Simulation summary

| crystal | space group | case | functional | remark | result |
|---|---|---|---|---|---|
| La2STeH2 | P-3m1 | +3% uniaxial deformation along [1-100] | PET-MAD-S 1.6+D3(BJ) (machine-learned potential) | - | strain energy per atom 6.111 meV atom⁻¹; uniaxial normal stress (compression negative) 3.184 GPa |
| Ta2Lu3Y3O14 | C2 | under +2.4% shear between [010] and [001] | MACE-MPA-0 (machine-learned potential) | - | strain energy per atom 2.305 meV atom⁻¹; shear stress component 2.315 GPa |
| Lu4CO3 | Cmmm | (001) plane strained biaxially by -4.5%, remaining dimensions unchanged | r2SCAN | doubtful | strain energy per atom 80.14 meV atom⁻¹ |
| CaV2O6 | C2/m | -1.5% uniaxial strain along [010], other dimensions held | PBEsol | - | strain energy per atom 2.018 meV atom⁻¹; uniaxial normal stress (compression negative) -2.656 GPa |
| ordered Ga0.25Al0.75P | Pmm2 | (100) plane strained biaxially by +1.5%, remaining dimensions unchanged | GFN1-xTB (tight binding) | - | strain energy per atom 4.571 meV atom⁻¹; mean in-plane normal stress in the tension-positive convention 2.254 GPa |
| Pt2Al3 | P-3m1 | -2.4% uniaxial strain along [0001] | rMS-RPBEl | doubtful | strain energy per atom 8.441 meV atom⁻¹ |
| GaScRbF7 | Amm2 | -1.2% uniaxial deformation along [001] | PBEsol | - | strain energy per atom 0.774 meV atom⁻¹; uniaxial normal stress (compression negative) -1.088 GPa |
| ordered RbMg0.5Cd0.5F3 | Fm-3m | biaxial ε∥ = +1%, (001) plane | r2SCAN | - | strain energy per atom 1.001 meV atom⁻¹; mean in-plane normal stress in the tension-positive convention 1.440 GPa |
| In3Ni5 | Cmmm | biaxial ε∥ = +0.8%, (010) plane | HSE06 | - | strain energy per atom 0.997 meV atom⁻¹; mean in-plane normal stress in the tension-positive convention 1.142 GPa |
| Sn3ZrSe8 | P-3m1 | under +1.12% shear between [11-20] and [0001] | PET-OMat-S+D3(BJ) (machine-learned potential) | - | strain energy per atom 0.098 meV atom⁻¹; shear stress component 0.106 GPa |
| WMn3O6 | R-3 | uniaxial strain ∥ [11-20]: -1.5%, transverse dimensions constant | PET-OMat-S (machine-learned potential) | not the ground state | strain energy per atom 1.735 meV atom⁻¹; uniaxial normal stress (compression negative) -3.020 GPa |
| HgSb2SeSCl2 | Cm | -2% biaxial strain in the (100) plane | PBEsol | - | strain energy per atom 2.823 meV atom⁻¹; mean in-plane normal stress in the tension-positive convention -0.747 GPa |
| LiH3O2 | C2/m | (001) plane strained biaxially by +1.5%, remaining dimensions unchanged | r²SCAN+D3(BJ) | - | strain energy per atom 0.113 meV atom⁻¹; mean in-plane normal stress in the tension-positive convention 1.349 GPa |
| InGeTe3 | R-3 | (0001) plane strained biaxially by -4.5%, remaining dimensions unchanged | rev-vdW-DF2 | - | strain energy per atom 40.36 meV atom⁻¹; mean in-plane normal stress in the tension-positive convention -4.833 GPa |
| TlSe-type In0.5Ga0.5Se | I4/mcm | +1.6% uniaxial deformation along [110] | BEEF-vdW | - | strain energy per atom 0.558 meV atom⁻¹; uniaxial normal stress (compression negative) 0.443 GPa |
| BiPbRb | P63mc | biaxial ε∥ = +3%, (11-20) plane | N12 | - | strain energy per atom 6.222 meV atom⁻¹; mean in-plane normal stress in the tension-positive convention 0.776 GPa |
| L12 FeNi3 | Pm-3m | (111) plane strained biaxially by +4.5%, remaining dimensions unchanged | EAM (force field) | - | strain energy per atom 65.82 meV atom⁻¹; mean in-plane normal stress in the tension-positive convention 17.88 GPa |
| ordered In0.25Al0.75N | Pm | (001) plane strained biaxially by +3%, remaining dimensions unchanged | MACE-MPA-0+D3(BJ) (machine-learned potential) | - | strain energy per atom 26.27 meV atom⁻¹; mean in-plane normal stress in the tension-positive convention 11.48 GPa |
| Al8Cu3Ru | C222 | biaxial ε∥ = +3.6%, (010) plane | PBEsol | doubtful | strain energy per atom 16.16 meV atom⁻¹ |
| cubic cesium lead chloride | - | +1% uniaxial deformation along [110] | LDA | - | strain energy per atom 0.171 meV atom⁻¹; uniaxial normal stress (compression negative) 0.166 GPa |
| IrSiP | Pmn21 | biaxial ε∥ = -0.75%, (010) plane | PBEsol | - | strain energy per atom 1.989 meV atom⁻¹; mean in-plane normal stress in the tension-positive convention -2.806 GPa |
| AgC5N6H3 | P21/c | uniaxial strain ∥ [001]: +2.4%, transverse dimensions constant | PBEsol | - | strain energy per atom 0.931 meV atom⁻¹; uniaxial normal stress (compression negative) 1.033 GPa |
| NiIn5 | I4/mcm | +1.5% biaxial strain in the (001) plane, other dimensions held | PET-OMat-S (machine-learned potential) | - | strain energy per atom 2.898 meV atom⁻¹; mean in-plane normal stress in the tension-positive convention 1.279 GPa |
| BaCu2O2 | I41/amd | +2% biaxial strain in the (001) plane | optB88-vdW | - | strain energy per atom 3.553 meV atom⁻¹; mean in-plane normal stress in the tension-positive convention 1.640 GPa |
| ordered Sn0.8Ge0.2Te | I4/mmm | +3% uniaxial deformation along [001] | r2SCAN | - | strain energy per atom 9.100 meV atom⁻¹; uniaxial normal stress (compression negative) 2.807 GPa |
| PbZr2P | P63/mmc | (10-10) plane strained biaxially by -1.5%, remaining dimensions unchanged | r2SCAN | - | strain energy per atom 7.159 meV atom⁻¹; mean in-plane normal stress in the tension-positive convention -3.668 GPa |
| Zn3Pt2Ce | P6/mmm | (0001) plane strained biaxially by -3%, remaining dimensions unchanged | PBEsol | - | strain energy per atom 29.12 meV atom⁻¹; mean in-plane normal stress in the tension-positive convention -9.884 GPa |
| Cu2IrCoHf2Sc2 | P-4m2 | biaxial ε∥ = +3%, (100) plane | PET-OMat-S (machine-learned potential) | - | strain energy per atom 17.71 meV atom⁻¹; mean in-plane normal stress in the tension-positive convention 5.381 GPa |
| TaW5 | P4/mmm | (001) plane strained biaxially by +2%, remaining dimensions unchanged | EAM (force field) | - | strain energy per atom 25.16 meV atom⁻¹; mean in-plane normal stress in the tension-positive convention 11.88 GPa |
| SnInAu6 | Cmmm | under +1.5% shear between [100] and [010] | PET-OMat-S (machine-learned potential) | - | strain energy per atom 0.199 meV atom⁻¹; shear stress component 0.221 GPa |
| ordered Zr2ZnIn0.25Ga0.75 | Immm | biaxial ε∥ = -1.5%, (010) plane | PET-OMAD-S (machine-learned potential) | - | strain energy per atom 2.402 meV atom⁻¹; mean in-plane normal stress in the tension-positive convention -1.492 GPa |
| NiLaCd2 | Cmcm | -0.75% uniaxial deformation along [010] | SevenNet-l3i5 (machine-learned potential) | - | strain energy per atom 0.185 meV atom⁻¹; uniaxial normal stress (compression negative) -0.356 GPa |